{"compound": "polar o-ZrO₂ co-doped on the cation sublattice with Sc (3.12%) and V (3.12%)", "system": "stress-free, one quasi-random Zr30ScVO64 cell", "method": "HSE06", "orientationally averaged static dielectric constant, clamped cell": 27.0, "ε_aa(0) at fixed strain, a being the long axis": 22.1, "constant-strain static dielectric constant, b-axis component": 29.3, "static dielectric constant along the polar c axis at fixed strain": 29.5}
{"compound": "tetragonal (P42/nmc) Hf₀.₅Zr₀.₅O₂ co-doped with Ga on 6.25% and Sc on 6.25% of the cation sites, with compensating vacancies on 3.12% of the O sites", "system": "stress-free, one quasi-random Hf14Zr14Ga2Sc2O62 cell", "method": "r2SCAN", "remark": "the same calculation in r2SCAN+rVV10 missed its lab check", "orientationally averaged static dielectric constant, clamped cell": 31.9, "lowest principal static κ at fixed strain": 26.4, "middle principal static relative permittivity at fixed strain": 33.3, "largest principal static ε_r at constant strain": 36.1}
{"compound": "HfO₂ with the monoclinic P21/c structure and dual cation substitution by Al (6.25%) and Ta (6.25%)", "system": "clamped to the polar phase's (001) plane at -2% biaxial strain, in its own lowest orientation, one quasi-random Hf28Al2Ta2O64 cell", "method": "r2SCAN", "remark": "not checked against measurements", "orientationally averaged static dielectric constant, clamped cell": 17.7, "static ε^S_33 in the film frame, long axis along the normal and twofold axis in the plane": 15.2, "mean optical dielectric constant": 4.59, "lowest principal static κ at fixed strain": 14.8, "middle principal static relative permittivity at fixed strain": 19.0, "largest principal static ε_r at constant strain": 19.3}
{"compound": "t-ZrO₂ (space group P42/nmc) with 3.12% Sn on cation sites and 1.56% uncompensated V_O per O site", "system": "stress-free, one quasi-random Zr31SnO63 cell", "method": "r2SCAN+rVV10", "remark": "this method missed its lab check", "orientationally averaged static dielectric constant, clamped cell": 47.3, "lowest principal static κ at fixed strain": 19.1, "middle principal static relative permittivity at fixed strain": 60.9, "largest principal static ε_r at constant strain": 61.8}
{"compound": "tetragonal P42/nmc ZrO₂ with Cr substituting 6.25% of the cation sites and charge-compensating vacancies on 1.56% of the O sites", "system": "stress-free, one quasi-random Zr30Cr2O63 cell", "method": "r2SCAN+rVV10", "remark": "this method missed its lab check", "orientationally averaged static dielectric constant, clamped cell": 48.8, "lowest principal static κ at fixed strain": 18.8, "middle principal static relative permittivity at fixed strain": 63.4, "largest principal static ε_r at constant strain": 64.2}
{"compound": "polar orthorhombic (Pca21) HfO₂ with Sr on 6.25% of the cation sites and compensating vacancies on 3.12% of the O sites", "system": "(001) film at -2% biaxial strain, one quasi-random Hf30Sr2O62 cell", "method": "r2SCAN+rVV10", "remark": "not checked against measurements", "orientationally averaged static dielectric constant, clamped cell": 19.9, "clamped out-of-plane dielectric constant of the film (static)": 22.0, "mean optical dielectric constant": 4.65, "ε_aa(0) at fixed strain, a being the long axis": 18.0, "constant-strain static dielectric constant, b-axis component": 19.7, "static dielectric constant along the polar c axis at fixed strain": 22.0}
{"compound": "Ga-doped anatase TiO₂ with 1 Ga on the Ti sublattice and 1 H at interstitial sites per 8 f.u.", "system": "lowest arrangement found, stress-free, space group P1, the ideal anatase cell's axes a ≤ b, single domain at 0 K and fixed strain", "method": "LDA", "remark": "the same calculation in r2SCAN+rVV10 missed its lab check", "mean zero-frequency dielectric permittivity ε(0)": 36.9, "static k-value in the a direction": 42.9, "static permittivity ε_b": 45.0, "static permittivity ε_c": 22.8}
{"compound": "polar orthorhombic (Pca21) HfO₂ with Y on 6.25% of the cation sites and compensating vacancies on 1.56% of the O sites", "system": "(001) film at -2% biaxial strain, one quasi-random Hf30Y2O63 cell", "method": "r2SCAN", "remark": "not checked against measurements", "orientationally averaged static dielectric constant, clamped cell": 20.2, "clamped out-of-plane dielectric constant of the film (static)": 21.9, "mean optical dielectric constant": 4.66, "ε_aa(0) at fixed strain, a being the long axis": 17.8, "constant-strain static dielectric constant, b-axis component": 20.9, "static dielectric constant along the polar c axis at fixed strain": 21.9}
{"compound": "Ce-doped tetragonal ZrO₂ (P42/nmc) with 9.38% of the cation sites substituted", "system": "stress-free, one quasi-random Zr29Ce3O64 cell", "method": "PBEsol", "remark": "the same calculation in r2SCAN+rVV10 missed its lab check", "orientationally averaged static dielectric constant, clamped cell": 46.9, "lowest principal static κ at fixed strain": 22.4, "middle principal static relative permittivity at fixed strain": 55.8, "largest principal static ε_r at constant strain": 62.5}
{"compound": "tetragonal P42/nmc ZrO₂ with Mg substituting 6.25% of the cation sites and charge-compensating vacancies on 3.12% of the O sites", "system": "clamped to the polar phase's (001) plane at +2% biaxial strain, in its own lowest orientation, one quasi-random Zr30Mg2O62 cell", "method": "r2SCAN+rVV10", "remark": "this method missed its lab check; the tetragonal cell is distorted, and is tetragonal only on average; the cell is held, and may deform if free; linear only in small fields", "orientationally averaged static dielectric constant, clamped cell": 102.5, "out-of-plane static permittivity at fixed strain, fourfold axis in plane": 55.1, "lowest principal static κ at fixed strain": 20.2, "middle principal static relative permittivity at fixed strain": 47.3, "largest principal static ε_r at constant strain": 240.0}
{"compound": "tetragonal (P42/nmc) Hf0.5Zr0.5O2 with Ti on 6.25% of the cation sites", "system": "clamped to the polar phase's (111) plane at +2% biaxial strain, in its own lowest orientation, one quasi-random Hf15Zr15Ti2O64 cell", "method": "r2SCAN", "remark": "the same calculation in r2SCAN+rVV10 missed its lab check; the tetragonal cell is distorted, and is tetragonal only on average", "orientationally averaged static dielectric constant, clamped cell": 52.6, "static permittivity normal to the film at fixed strain, with its fourfold axis at about 55° to the film's normal": 35.0, "lowest principal static κ at fixed strain": 18.9, "middle principal static relative permittivity at fixed strain": 42.3, "largest principal static ε_r at constant strain": 96.6}
{"compound": "perovskite-phase SrTiO₃ with 2 scandium substituted for titanium and 1 oxygen vacancy for every 4 formula units", "system": "lowest arrangement found, stress-free, space group Cm, pseudocubic axes a ≤ b ≤ c, single domain at 0 K and fixed strain", "method": "LDA", "remark": "the same calculation in r2SCAN+rVV10 missed its lab check; the cell is polar, so this may be a frozen ferroelectric's response; omits the quantum motion that keeps real SrTiO3 non-polar", "mean zero-frequency dielectric permittivity ε(0)": 30.2, "static k-value in the a direction": 28.5, "static permittivity ε_b": 31.5, "static permittivity ε_c": 30.7}